Computed values

[SevenNet-l3i5 (machine-learned potential)] monoclinic Y₆C₂N in C2/m, #12: Hill-averaged shear modulus G_H = 30.18 GPa, Hill-averaged Young's modulus = 79.58 GPa, Poisson's ratio ν_H in the Hill approximation = 0.318, longitudinal wave speed c_L in a polycrystal = 4.914 km s⁻¹, v_t (polycrystal) = 2.537 km s⁻¹, Debye temperature derived from elastic moduli = 299.6 K
[PET-OMat-S (machine-learned potential)] tetragonal FeV₂InN in P4/mmm, #123, at the lattice parameters of FeCo₂InN: Hill-averaged shear modulus G_H = 107.0 GPa, Hill-averaged Young's modulus = 282.8 GPa, C11 = 489.0 GPa, C12 = 174.8 GPa, C13 = 165.6 GPa, C33 = 393.9 GPa
[PET-OMat-S (machine-learned potential)] orthorhombic Fe₇Mn in Pmmm, #47: Hill-averaged shear modulus G_H = 82.95 GPa, Hill-averaged Young's modulus = 209.4 GPa, Poisson's ratio ν_H in the Hill approximation = 0.262, longitudinal wave speed c_L in a polycrystal = 5.607 km s⁻¹, v_t (polycrystal) = 3.183 km s⁻¹, Debye temperature derived from elastic moduli = 469.4 K
[PET-OMat-S (machine-learned potential)] monoclinic LaMnOTe₂ in C2/m, #12: Hill-averaged shear modulus G_H = 29.83 GPa, Hill-averaged Young's modulus = 76.62 GPa, Poisson's ratio ν_H in the Hill approximation = 0.284, longitudinal wave speed c_L in a polycrystal = 3.882 km s⁻¹, v_t (polycrystal) = 2.132 km s⁻¹, Debye temperature derived from elastic moduli = 246.9 K
[r2SCAN] SnTe2 in Pa-3: Hill-averaged shear modulus G_H = 4.07 GPa, Hill-averaged Young's modulus = 11.71 GPa, C11 = 38.72 GPa, C12 = 28.91 GPa, C44 = 3.59 GPa, Poisson's ratio ν_H in the Hill approximation = 0.439
[MACE-MPA-0 (machine-learned potential)] rhombohedral PbMg₄SSe₄ in R3m, #160: Hill-averaged shear modulus G_H = 34.66 GPa, Hill-averaged Young's modulus = 86.96 GPa, C11 = 100.0 GPa, C12 = 37.46 GPa, C13 = 36.71 GPa, C33 = 109.7 GPa
[PET-OMat-S (machine-learned potential)] tetragonal SnCd₃Se₄ in I4/mmm, #139: Hill-averaged shear modulus G_H = 26.78 GPa, Hill-averaged Young's modulus = 69.15 GPa, C11 = 97.09 GPa, C12 = 29.24 GPa, C13 = 34.46 GPa, C33 = 107.1 GPa
[MACE-MPA-0 (machine-learned potential)] tetragonal Ti₄Mn₃Rh in P4/mmm, #123: Hill-averaged shear modulus G_H = 73.12 GPa, Hill-averaged Young's modulus = 192.1 GPa, C11 = 313.8 GPa, C12 = 92.14 GPa, C13 = 107.3 GPa, C33 = 305.4 GPa
[SevenNet-0 (machine-learned potential)] YGaCO in R-3m, on the lattice of YAlCO: Hill-averaged shear modulus G_H = 70.29 GPa, Hill-averaged Young's modulus = 185.8 GPa, C11 = 301.0 GPa, C12 = 128.9 GPa, C13 = 128.8 GPa, C33 = 212.1 GPa
[PET-OMAD-S (machine-learned potential)] orthorhombic B₅PBi₂Sb₂ in Imm2, #44: Hill-averaged shear modulus G_H = 63.78 GPa, Hill-averaged Young's modulus = 157.3 GPa, Poisson's ratio ν_H in the Hill approximation = 0.233, longitudinal wave speed c_L in a polycrystal = 5.044 km s⁻¹, v_t (polycrystal) = 2.977 km s⁻¹, Debye temperature derived from elastic moduli = 380.3 K
[MACE-MPA-0 (machine-learned potential)] ScInO3 in P2/m: Hill-averaged shear modulus G_H = 12.95 GPa, Hill-averaged Young's modulus = 35.79 GPa, Poisson's ratio ν_H in the Hill approximation = 0.382, longitudinal wave speed c_L in a polycrystal = 4.522 km s⁻¹, v_t (polycrystal) = 1.978 km s⁻¹, Debye temperature derived from elastic moduli = 241.6 K
[PET-MAD-S 1.6 (machine-learned potential)] monoclinic Ta₂Pd₃Au₄ in C2/m, #12: Hill-averaged shear modulus G_H = 50.16 GPa, Hill-averaged Young's modulus = 137.5 GPa, Poisson's ratio ν_H in the Hill approximation = 0.371, longitudinal wave speed c_L in a polycrystal = 3.832 km s⁻¹, v_t (polycrystal) = 1.737 km s⁻¹, Debye temperature derived from elastic moduli = 229.9 K